Crystal; Symmetry; Case; Method; Result
Nb6CoPt; Pm-3; -; mTASK; "density of states within about 0.2 eV of the Fermi level 0.651 states/eV per atom; spin polarisation near the Fermi level 6.44 %; largest spin moment on one atom 1.907 μB"
Cu6Sn; R-3m; +0.75% biaxial strain parallel to (10-10); HSE06; density of states within about 0.2 eV of the Fermi level 0.223 states/eV per atom